Calculated properties

crystal & system & theory & remark & result \\
\hline
thermal ALD of Co on Co(0001) from Co(iPr-amd)2, then O2 & doses: 10 Pa for 2 s then 100 Pa for 10 s, with 5 s purges, iPr-amd: N,N'-diisopropylacetamidinate & a mean-field microkinetic model on RPBE//rev-vdW-DF2 (worse than guessing on published processes) & this model missed its lab check; the growth of metal is probably false, as such processes give oxides; the precursor already loosens a ligand as it lands; the model has no sink for the precursor's carbon, so any that stays limits growth; the precursor may be bound too weakly, as this method favours another spin; saturation is unsure, as dense layers rebuild the surface; no growth of Co, with solid Co3O4 favoured; that may be false, as this functional puts deposition too far uphill & net Co growth per cycle (100 °C) 0.00 atoms/nm²; net Co growth per cycle (200 °C) 0.00 atoms/nm²; net Co growth per cycle (300 °C) 0.00 atoms/nm²; net Co growth per cycle (400 °C) 0.00 atoms/nm² \\
thermally driven atomic layer deposition of CoSi$_2$ on (110)-oriented, Co/Si-terminated CoSi$_2$ via successive Co(acac)3, Si$_2$Cl$_6$ and H$_2$ doses & doses: 10 Pa for 2 s then 100 Pa for 10 s then 100 Pa for 10 s, with 5 s purges, acac: acetylacetonate & a mean-field microkinetic model on r2SCAN+rVV10//rev-vdW-DF2 (worse than guessing on published processes) & this model missed its lab check; the model has no sink for the precursor's carbon, so any that stays limits growth; some by-products' volatility is assumed; saturation is unsure, as dense layers rebuild the surface; no growth of CoSi2, with solid SiO2 favoured; that may be false, as this functional puts deposition too far uphill & net Co growth per cycle (100 °C) 0.00 atoms/nm²; net Si growth per cycle (100 °C) 0.00 atoms/nm²; net Co growth per cycle (200 °C) 0.00 atoms/nm²; net Si growth per cycle (200 °C) 0.00 atoms/nm²; net Co growth per cycle (400 °C) 0.00 atoms/nm²; net Si growth per cycle (400 °C) 0.00 atoms/nm² \\